Computed values

Within PET-OMAD-S (machine-learned potential), hexagonal intermetallic AlSn in P-6m2, hexagonal (-4.5% [0001] uniaxial strain, lateral dimensions fixed) is found to have an E_strained − E_unstrained of 20.94 meV atom⁻¹ and a uniaxial tensile stress (negative in compression) of -6.493 GPa.
Within PET-OMat-S (machine-learned potential), BaCd2P2 in P-3m1 (+1.6% biaxial strain in the (0001) plane, other dimensions held) is found to have an E_strained − E_unstrained of 4.823 meV atom⁻¹ and an average in-plane stress (tensile positive) of 1.751 GPa.
Within DFT (LDA), trigonal Ga₄TeSeS₂ in P3m1, trigonal (+1.5% biaxial strain in (0001), no Poisson relaxation) is found to have an E_strained − E_unstrained of 4.166 meV atom⁻¹ and an average in-plane stress (tensile positive) of 1.835 GPa.
Within GFN1-xTB (tight binding), orthorhombic niobium titanium carbide NbTi₃C₄ in Pmmm, orthorhombic ((001) biaxial strain, ε = +1.2%) is found to have an E_strained − E_unstrained of 4.230 meV atom⁻¹ and an average in-plane stress (tensile positive) of 5.812 GPa.
A two-dimensional structure of niobium tungsten telluride NbWTe₄ (under an in-plane biaxial strain of +1%) was studied in DFT-r2SCAN, where its E_strained − E_unstrained equals 1.892 meV atom⁻¹ and its mean in-plane 2D stress (positive = tensile) equals 0.814 N/m.
rhombohedral cobalt nickel silicide CoNiSi₄ in R-3m, rhombohedral ((11-20) biaxial strain, ε = -1.6%) was studied in PET-OMAD-S (machine-learned potential), where its E_strained − E_unstrained equals 6.735 meV atom⁻¹ and its average in-plane stress (tensile positive) equals -5.306 GPa.
ScZnInO4 in R3m (+3% shear strain between [0001] and [11-20]) was studied in MACE-MPA-0 (machine-learned potential), where its E_strained − E_unstrained equals 1.781 meV atom⁻¹ and its shear stress component equals 1.453 GPa.
Within DFT-PBEsol, cubic hafnium nickel germanide HfNiGe in F-43m, cubic ((001) biaxial strain, ε = +1%) is found to have an E_strained − E_unstrained of 2.885 meV atom⁻¹ and an average in-plane stress (tensile positive) of 2.907 GPa.
rhombohedral Zn₅S₂Se₂Te in R3m, rhombohedral ((0001) biaxial strain, ε = +1.6%) was studied in PET-OMat-S (machine-learned potential), where its E_strained − E_unstrained equals 4.167 meV atom⁻¹ and its average in-plane stress (tensile positive) equals 1.733 GPa.
A two-dimensional structure of gold aluminum selenide AuAlSe₂ (under an in-plane biaxial strain of +3%) was studied in DFT-PBE, where its E_strained − E_unstrained equals 10.77 meV atom⁻¹ and its mean in-plane 2D stress (positive = tensile) equals 1.273 N/m.
Within DFT-PBEsol, MoN in P63/mmc (+1.6% uniaxial strain along [0001]) is found to have an E_strained − E_unstrained of 5.316 meV atom⁻¹ and a uniaxial tensile stress (negative in compression) of 10.84 GPa.
trigonal chromium molybdenum nitride CrMoN₂ in P-3m1, trigonal (ε_[1-100] = +0.75%, uniaxial) was studied in PET-OMat-S (machine-learned potential), where its E_strained − E_unstrained equals 0.472 meV atom⁻¹ and its uniaxial tensile stress (negative in compression) equals 2.255 GPa.